Simulation summary

Compound  Theory  Shortest Al–Cu bond length between adsorbate and surface [Å]  d_min(Al_ads-Al_surf) [Å]  Shortest H–Al bond length between adsorbate and surface [Å]  Shortest I–Al bond length between adsorbate and surface [Å]  r_max(Al–H), adsorbate-internal bonds [Å]  Intra-adsorbate Al–I bond length [Å]
AlH₂I adsorbed on the Al-terminated θ-CuAl₂(001) surface  rev-vdW-DF2  2.52  2.65  1.76  2.88  1.78  2.75